CoTaTe2 [P3m1]
functional: r2SCAN+rVV10
electrons per atom (filled shells, Co 3d): 8.0
band centre from the valence band top (filled shells, Co 3d): -2.02 eV
electrons per atom (filled shells, Ta 5d): 4.0
band centre from the valence band top (filled shells, Ta 5d): -2.91 eV
electrons per atom (filled shells, Te 5s): 1.8
band centre from the valence band top (filled shells, Te 5s): -11.75 eV

NiSiTa [#62]
functional: DFT-r2SCAN
elastic constant (C44): 151 GPa
elastic constant (C55): 94.7 GPa
elastic constant (C66): 106 GPa

Ge$_7$Ta$_{10}$ [#162]
functional: DFT-r2SCAN
calculated band gap: 0.0 eV

L21 Ni$_2$SnTi
functional: DFT-r2SCAN
unscreened plasma energy of free electrons: 3.76 eV
lowest plasmon: 15.40 eV
sunlight absorbed by an opaque piece: 51 %
daylight through a 10 nm film: 26 %
mean interband ε2 from 800 to 2500 nm: 21

F$_2$H$_4$N$_2$Zr [#12]
functional: r2SCAN+rVV10
hole mass (along b): 0.36 m_e
hole mass (at 26° from [101]): 3.4 m_e

Cs2Cr4O13 [P21/c]
functional: DFT-r2SCAN
electron density of states mass: 17 m_e
effective density of conduction states at 300 K: 1.7e+21 per cm³
distance to the next conduction band: 0.00 eV
hole density of states mass: 21 m_e
effective density of valence states at 300 K: 2.4e+21 per cm³
distance to the next valence band: 0.00 eV

La3PdAl3Ge2 [P-62m]
functional: DFT-r2SCAN
electrons per atom (filled shells, Al 3p): 2.0
band centre from the Fermi level (filled shells, Al 3p): -2.85 eV
electrons per atom (filled shells, Ge 4s): 1.3
band centre from the Fermi level (filled shells, Ge 4s): -8.41 eV
electrons per atom (filled shells, Ge 4p): 2.8
band centre from the Fermi level (filled shells, Ge 4p): -2.31 eV

Co$_3$NbTi$_4$ [#47]
functional: DFT-r2SCAN
wavelength (dip in reflectance): 470 nm
reflectance (dip in reflectance): 56 %

ordered Mg$_{0.5}$Zn$_{0.5}$Te [#33]
functional: r2SCAN+SOC
valence spin splitting: 0.00 meV
conduction spin splitting: 0.00 meV

CRu$_6$Ta$_2$ [#225]
functional: DFT-r2SCAN
interband ε2 (0.5 eV): 45
interband ε2 (0.75 eV): 37
interband ε2 (1 eV): 27
interband ε2 (1.25 eV): 20
interband ε2 (1.5 eV): 19
interband ε2 (2 eV): 21

Ba2CrUO6 [Fm-3m]
functional: DFT-HSE06
sizes of the largest moments within atomic spheres (Cr): 2.47 μB
sizes of the largest moments within atomic spheres (U): 0.87 μB

Bi$_4$O$_{11}$V$_2$ [#8]
functional: DFT-r2SCAN
mean Bader basin volume (Bi): 19.6 Å³
mean Bader basin volume (V): 7.5 Å³
mean Bader basin volume (O): 14.9 Å³